We ran r2SCAN on AgZn2Ga4 [P1] and found that its nearest neighbours (Zn–Zn) is 2.46 Å, its nearest neighbours (Zn–Ga) is 2.52 Å and its nearest neighbours (Ag–Ga) is 2.68 Å.

When HfSnMoO6 [No. 102] is calculated with r2SCAN, the nearest neighbours (Mo–O) is 2.01 Å, the nearest neighbours (Sn–O) is 2.05 Å and the nearest neighbours (Hf–O) is 2.06 Å.

We ran r²SCAN+rVV10 on TlF$_{4}$ [C2/m] and found that its nearest neighbours (F–F) is 1.41 Å and its nearest neighbours (Tl–F) is 2.16 Å.

We ran r2SCAN on Nb$_{6}$WIr [Amm2] and found that its nearest neighbours (Nb–W) is 2.79 Å, its nearest neighbours (Nb–Ir) is 2.80 Å and its nearest neighbours (Nb–Nb) is 2.80 Å.